Computed values

According to r²SCAN, tetragonal In4GeS3 in No. 139 has an E_form of -0.45 eV atom⁻¹.

According to DFT-LDA, Sr3MgIn in Cmcm (remark: doubtful: it includes the strain energy of another functional's geometry) has an E_form of -0.27 eV atom⁻¹.

According to HSE, tetragonal AlPt5 in No. 123 (remark: doubtful: it includes the strain energy of another functional's geometry) has an E_form of -0.48 eV atom⁻¹.

At the GGA-PBEsol level, orthorhombic In4Ag2AsPTe4 in No. 21 (remark: doubtful: it relaxed to a cell whose proportions differ from the given one's by over 8%) shows an E_form of -0.20 eV atom⁻¹.

According to GGA-PBEsol, Pb5SnSe4S2 in P2/m has an E_form of -0.51 eV atom⁻¹.

According to PET-MAD-S 1.6 (machine-learned potential), VSn2S6 in R-3 (remark: doubtful: it includes the strain energy of another functional's geometry) has an E_form of -0.62 eV atom⁻¹.

At the r²SCAN level, LuAgSn in P63mc shows an E_form of -0.56 eV atom⁻¹.

According to GGA-PBEsol, monoclinic ordered InAs0.125P0.25Sb0.625 in No. 8 has an E_form of -0.09 eV atom⁻¹.

According to r²SCAN, Ba3SiO5 in P-43m has an E_form of -3.11 eV atom⁻¹.

According to MACE-MPA-0 (machine-learned potential), tetragonal ordered Ta0.1Nb0.9 in No. 123 has an E_form of 0.00 eV atom⁻¹.

At the r²SCAN level, monoclinic ReW2Mo2S9Te in No. 8 (remark: doubtful: it includes the strain energy of another functional's geometry) shows an E_form of -0.75 eV atom⁻¹.

According to r²SCAN, VIr2Al8 in Immm has an E_form of -0.63 eV atom⁻¹.

According to WC, monoclinic ordered FeSi0.75Ge1.25 in No. 5 (remark: doubtful: it includes the strain energy of another functional's geometry) has an E_form of -0.13 eV atom⁻¹.

According to HSE, SnPb2O4 in P1 (remark: doubtful: it includes the strain energy of another functional's geometry) has an E_form of -1.19 eV atom⁻¹.

At the SCAN level, K2MgSnTe4 in I-42m (remark: doubtful: it includes the strain energy of another functional's geometry) shows an E_form of -0.85 eV atom⁻¹.

According to PET-MAD-S 1.6 (machine-learned potential), tetragonal HgNaRb2F6 in No. 87 has an E_form of -2.38 eV atom⁻¹.

At the DFT-LDA level, tetragonal Nb4C5 in No. 87 (remark: doubtful: it includes the strain energy of another functional's geometry) shows an E_form of -0.04 eV atom⁻¹.

At the PET-MAD-S 1.6 (machine-learned potential) level, Pt2AuGa2 in P4/mbm shows an E_form of -0.51 eV atom⁻¹.

According to r²SCAN, tetragonal CdNaPS4 in No. 82 (remark: doubtful: it includes the strain energy of another functional's geometry) has an E_form of -0.73 eV atom⁻¹.

According to DFT-LDA, orthorhombic TiBr2I in No. 40 (remark: doubtful: it includes the strain energy of another functional's geometry) has an E_form of -1.45 eV atom⁻¹.

According to HSE, trigonal TlHgCsCl6 in No. 149 has an E_form of -1.07 eV atom⁻¹.

According to HSE, Pd4Te in P-421c (remark: doubtful: it includes the strain energy of another functional's geometry) has an E_form of -0.40 eV atom⁻¹.

At the r²SCAN level, orthorhombic PtLaGe2 in No. 63 shows an E_form of -1.01 eV atom⁻¹.

At the r2SCAN+D3(BJ) level, a sheet of Ti2Pt3Se10 in C2/m (1 layer) shows an E_form of -0.67 eV atom⁻¹.